Simulation summary

Ta2N [P-31m], Zr migration by the vacancy mechanism, on Ta's site, paired with a vacancy of Ta by r2SCAN -> QTAIM (Bader) net atomic charge of Zr at the saddle point 1.32 e, Zr magnetic moment at the saddle point 0 μ_B, relaxation volume ΔV_rel at the transition state 1.5 Å3, d_min(Zr-N) at the TS 2.18 Å, d_min(Zr-Ta) at the TS 2.61 Å
TiN(111) with NH adsorbed at 100% of the lattice positions that the next N atoms would occupy, Zr atom (in Cl3Zr; bonded to 3 Cl, and to 3 N of the surface) of the adsorbed product of the step N-H* + ZrCl4 → N-ZrCl3* + HCl, adsorbate coverage of 1.08 per nm² by r2SCAN on r2SCAN+rVV10 geometries (remark: an idealized termination; the product may have lower forms) -> Bader effective charge of zirconium in the ground state 2.40 e, net Bader charge of the core-ionized zirconium atom, core-hole charge included 2.20 e, change in adsorbate Bader electron population from the ground state to the core-hole state (overestimates electron transfer) 1.01